Computed values

[DFT-r2SCAN] As1 Hf1 O5 Tl1 [P41, tetragonal], (110) face: ionization energy = 6.35 eV
[DFT-r2SCAN] Co2 Nd2 O8 Sr1 Th1 [P4/mmm, tetragonal], (102) face (remark: 4f levels left out): ionization energy = 3.84 eV